DFT results

crystal; symmetry; method; volume per atom [A^3/atom]
In3Al2PAs4; No. 44; r²SCAN; 25.5
CsAlH2 (cesium aluminum hydride); No. 63; GGA-PBEsol; 22.9
Au5Ag2In3; C2/c; GGA-PBEsol; 18.9
Pd2P; Fm-3m; GGA-PBEsol; 15.0
Sc2FeZnB (scandium iron zinc boride); No. 12; r²SCAN; 16.4
Zn2CdO3; Cmc21; r2SCAN+SOC; 13.1
InAl4AsP4; Imm2; PET-OMat-S (machine-learned potential); 22.3
AcOH; No. 216; GGA-PBEsol; 16.6
SrPbAl2O6; Fm-3m; r²SCAN; 10.8
Mo2WPt6Ni3; Cmmm; EAM (force field); 14.3
intermetallic NbWCo3Ni3; No. 38; GGA-PBEsol; 11.5
SrYAuSe3 (strontium yttrium gold selenide); No. 11; GGA-PBEsol; 25.1